compound	space group	case	theory	V/N [Å³ per atom]
HfWO5	C2/m	-0.5% uniaxial strain along [001]	PBEsol	14.0